Within r2SCAN+rVV10, CuAu2TiSe4 (P-3) is found to have an E_f of -0.36 eV atom⁻¹.
Within DFT-r2SCAN, LaGaWO6 (P21/c) is found to have an E_f of -2.74 eV atom⁻¹.
LiAg2F6 (Pc) was studied in HSEsol, where its theoretical Eg equals 1.94 eV.
Hg2Te (Cmcm) was studied in r2SCAN+rVV10, where its crystal density equals 9.62 g cm⁻³, its E_hull (compound itself excluded from the hull) equals 70 meV atom⁻¹ and its atomization energy per atom equals 1.37 eV atom⁻¹.
Within DFT-r2SCAN, HfGeO4 (I41/a) is found to have a rigidity modulus of 104 GPa and a Young modulus of 273 GPa.
Mn2TeCl2 (P63/mmc) was studied in r2SCAN+rVV10, where its theoretical smallest direct gap equals 1.85 eV.
Fe3Si5 (I4/mcm) (no spin) was studied in DFT-r2SCAN, where its E_f equals 0.17 eV atom⁻¹.
Within DFT-r2SCAN, Li3Ca2SbO6 (C2/m) is found to have a bulk elastic modulus of 81 GPa.